Computed values

| Crystal | Space group | System | Theory | Remark | Result | expt. |
|---|---|---|---|---|---|---|
| PbSi2Ge3 | Imm2, No. 44 | - | DFT (PBEsol) | - | unit cell dimension a 4.069 Å; lattice constant b 12.25 Å; c 5.825 Å; crystal density 5.507 g/cm^3; mean NN distance 2.448 Å; shortest nearest-neighbor distance 2.402 Å | - |
| BeZn2S2Te | Imm2, No. 44 | - | DFT (PBE) | - | unit cell dimension a 3.874 Å; lattice constant b 3.918 Å; c 16.59 Å | - |
| V3C2F | P-4m2, No. 115 | tin substituting for vanadium (4-fold site), 16.7% Sn | DFT (PBE) | - | unit cell dimension a 2.791 Å; c 8.536 Å; doped-site bond distance d_avg, averaged over the 4 nearest neighbours 2.404 Å; relative change in volume per atom 6.613 % | - |
| Cu5AuSn2 | Amm2, No. 38 | lead substituting for tin (site 2 of 2), 12.5% Pb | DFT (r2SCAN) | - | unit cell dimension a 4.309 Å; lattice constant b 5.808 Å; c 9.699 Å; doped-site bond distance d_avg, averaged over the 12 nearest neighbours 2.887 Å; relative change in volume per atom 1.030 % | - |
| Ca3ZnCu2O6 | P2/m, No. 10 | nitrogen substituting for oxygen (site 3 of 4), 4.17% N | DFT (PBE) | - | unit cell dimension a 5.055 Å; lattice constant b 3.905 Å; c 7.522 Å; doped-site bond distance d_avg, averaged over the 2 nearest neighbours 1.903 Å; relative change in volume per atom 0.210 % | - |
| Ga2Al5As7 | P1, No. 1 | - | DFT (PBEsol) | - | unit cell dimension a 5.676 Å; lattice constant b 6.951 Å; c 8.974 Å | - |
| YSc3InN5 | Imm2, No. 44 | - | DFT (PBEsol) | - | unit cell dimension a 3.251 Å; lattice constant b 4.622 Å; c 16.14 Å; crystal density 5.596 g/cm^3; mean NN distance 2.254 Å; shortest nearest-neighbor distance 2.191 Å | - |
| FeCoNi2 | P4mm, No. 99 | - | DFT (PBEsol) | - | unit cell dimension a 2.449 Å; c 7.050 Å; crystal density 9.114 g/cm^3; mean NN distance 2.438 Å; average distance d_avg from Ni to the 12 nearest atoms 2.458 Å | - |
| Au (gold) | Cmcm, No. 63 | substitutional silver, under +0.8% of biaxial strain in the (11-20) plane, 12.5% Ag | DFT (PBE) | doubtful | unit cell dimension a 2.872 Å; relative change in volume per atom 0.046 % | - |
| Ga5InN6 | P3m1, No. 156 | lead substituting for gallium (site 1 of 5), 1 in 15 | DFT (r2SCAN) | - | unit cell dimension a 3.276 Å; c 16.04 Å; doped-site bond distance d_avg, averaged over the 4 nearest neighbours 2.276 Å; relative change in volume per atom 3.210 % | - |
| Mg2Cu3Ag | R-3m, No. 166 | gold substituting for copper, 8.33% Au | DFT-LDA | - | unit cell dimension a 4.937 Å; c 12.78 Å; doped-site bond distance d_avg, averaged over the 6 nearest neighbours 2.600 Å; relative change in volume per atom 2.037 % | - |
| MoN (molybdenum mononitride) | P63/mmc, No. 194 | oxygen substituting for nitrogen, 6.25% O | DFT (PBE) | - | unit cell dimension a 2.862 Å; c 11.44 Å; doped-site bond distance d_avg, averaged over the 6 nearest neighbours 2.241 Å; relative change in volume per atom 0.420 % | - |
| Ta | Im-3m | - | DFT (PBEsol) | - | unit cell dimension a 3.280 Å; crystal density 17.03 g/cm^3; mean NN distance 2.841 Å; average distance d_avg from Ta to the 8 nearest atoms 2.841 Å | a = 3.3 Å (bcc, bulk), density = 16.65 g/cm³ (bcc) |
| NaLaO2 (sodium lanthanum oxide) | R-3m, No. 166 | - | DFT (PBEsol) | - | unit cell dimension a 3.648 Å; c 16.58 Å; crystal density 5.053 g/cm^3; mean NN distance 2.474 Å; shortest nearest-neighbor distance 2.425 Å | - |
| Sc3B5As8 | Pm, No. 6 | selenium substituting for arsenic (site 8 of 8), 1 in 16 | DFT (PBEsol) | - | unit cell dimension a 5.645 Å; lattice constant b 3.339 Å; c 14.31 Å; doped-site bond distance d_avg, averaged over the 2 nearest neighbours 2.335 Å; relative change in volume per atom 1.017 % | - |
| GeO2 (germanium oxide) | C2, No. 5 | - | DFT (PBE) | - | unit cell dimension a 7.947 Å; lattice constant b 12.77 Å; c 5.209 Å | - |